Calculated properties

HSE06 hybrid DFT run on Pb substituting for N in free-standing single-layer h-BN (remark: depends on the cell's size; not checked against measurements) finished: formation energy when neutral (from fcc Pb and N2 gas) = 8.85 eV
r2SCAN meta-GGA run on amorphous 2:1:3 indium-gallium-zinc oxide, O atom (bonded to 2 In and 2 Zn; 3.10 Å from the defect) at interstitial H (charge -1; as a hydroxyl; nearest metals Zn at 2.3 Å, Zn at 2.4 Å, Zn at 2.5 Å, Zn at 2.6 Å and In at 2.8 Å) (remark: not checked against measurements; a learned potential made the glass; metals trap two of the electrons, and in HSE06 such forms are almost never as stable as charge +1; includes a lasting rearrangement of the glass; without the cell's charged background, about 0.2 eV higher per unit of positive charge; with the core hole its sign may differ) finished: initial-state O 1s binding-energy shift (relative to its element's mean in the defect-free film) = -0.14 eV, initial-state O 1s binding-energy shift (relative to the same atom without the defect) = -0.24 eV
r2SCAN+rVV10//rev-vdW-DF2 run on NiHCl* + H* → NiCl* + H₂* on Al-terminated NiAl(100) (remark: this method puts whole depositions too far uphill) finished: reaction energy (each species adsorbed separately) = 1.43 eV
rev-vdW-DF2 with HSE06 band edges run on zinc-blende GaSb, Li_Ga center, chemical potentials referenced to the elemental phases (remark: an unsure finite-size correction; not checked against measurements) finished: formation energy with Fermi level in mid gap = 0.15 eV, most stable charge with Fermi level in mid gap = -2 e
HSE06 hybrid DFT run on oxygen vacancy (V_O) close to the interface between amorphous HfO₂ and amorphous Al₂O₃, z = 5.0 Å into a-Al₂O₃ (z = 0 at interface 1), bonding neighbors: 3 Al (remark: one site in one model; a metastable level; includes a wider rearrangement of the stack; not converged with the cell's size; an unsure charge correction; this method missed its lab check; includes rebonding) finished: vertical level above valence band of amorphous HfO2 (charge +1 to 0) = 5.36 eV, relaxation energy after the vertical transition (charge +1 to 0) = 2.12 eV, vertical level above valence band of amorphous HfO2 (charge 0 to +1) = 0.75 eV, relaxation energy after the vertical transition (charge 0 to +1) = 2.49 eV, mass-weighted displacement ΔQ between the charge states (+1/0) = 27.6 amu^½ Å
rev-vdW-DF2 run on adsorbate-free Ti(0001) surface, ordered monolayer of the amine C10H6F17N (R-NH2 → RNH2*, R = 1H,1H,2H,2H-perfluorodecyl), areal density 3.37 nm⁻², 1-molecule supercell (remark: not checked against measurements; r2SCAN+rVV10's magnetism here may be an artefact) finished: work function of the uncoated surface = 4.58 eV
HSE06 on r2SCAN geometries run on amorphous Ga-Zn oxide (Ga:Zn = 1:1), O atom (neighbours Ga at 1.89 Å (which has 5 O), Ga at 1.91 Å (5 O), Zn at 2.09 Å (4 O), Zn at 2.32 Å (5 O); 3.71 Å from the defect) at an O vacancy (charge +2; the missing O was bonded to 1 Ga and 3 Zn; nearest metals Ga at 2.1 Å, Zn at 2.7 Å, Zn at 2.8 Å, Zn at 2.9 Å and Ga at 3.2 Å) (remark: such values missed their lab check; a learned potential made the glass; includes a lasting rearrangement of the glass; the sign means little, as η is near 1) finished: quadrupole coupling C_Q of ¹⁷O = 5.04 MHz, field-gradient asymmetry η = 0.92
PBE0-D3(BJ)/SMD//B3LYP-D4 with no outer waters run on the aqueous conversion of [WF4(H2O)2] (octahedral, triplet) to [WF4(H2O)2] (octahedral, singlet) (remark: not checked against measurements) finished: standard Gibbs energy change at 25 °C = 73.1 kJ/mol
r2SCAN on r2SCAN+rVV10 geometries run on (101) surface of α-cristobalite SiO₂ with OCH₃ at a coverage of 4.9 nm⁻², N atom (in C2H6N; bonded to 2 C, and to C of the surface) of reacted SiMe3(NMe2) (split into C3H9Si (on O) and C3H9N (with CH3 from the slab, with no bond to the surface)), at a coverage of 0.61/nm² (remark: other products may be lower) finished: Bader charge of N (ground state) = -1.14 e, Bader charge of N (with the core hole, counting its charge) = -1.14 e, adsorbate's gain of Bader electrons with the core hole (which overstates the charge transfer) = 0.36
HISS run on rutile O₂Sn, N_O center, total magnetic moment 1 μB for q = 0 and 0 μB for q = -1 finished: mass-weighted displacement ΔQ between the charge states (0/-1) = 2.42 amu^½ Å, largest displacement of an atom between the charge states (0/-1) = 0.13 Å
r2SCAN meta-GGA run on non-crystalline In-Ga oxide of metal composition In:Ga = 1:2, Ga atom (bonded to 5 O; 3.71 Å from the defect) at an O vacancy holding one H (charge +1; as H on metal; the missing O was bonded to 1 In and 2 Ga; nearest metals Ga at 1.7 Å, In at 2.0 Å, Ga at 2.6 Å, Ga at 3.3 Å and In at 3.4 Å) (remark: such values missed their lab check; a learned potential made the glass) finished: quadrupole coupling C_Q of ⁷¹Ga = 11.7 MHz, field-gradient asymmetry η = 0.33
G0W0@ωB97X-D3(BJ)//ωB97X-D3(BJ) run on gaseous Sn(hmds), name: (bis(trimethylsilyl)amido)tin (remark: not checked against measurements) finished: binding energy of occupied level 13 (counted from the highest, with levels of like energy grouped) = 14.8 eV, binding energy of occupied level 14 (counted from the highest, with levels of like energy grouped) = 15.4 eV, binding energy of occupied level 15 (counted from the highest, with levels of like energy grouped) = 16.2 eV, binding energy of occupied level 16 (counted from the highest, with levels of like energy grouped) = 21.9 eV, binding energy of occupied level 17 (counted from the highest, with levels of like energy grouped) = 22.5 eV, binding energy of occupied level 18 (counted from the highest, with levels of like energy grouped) = 22.8 eV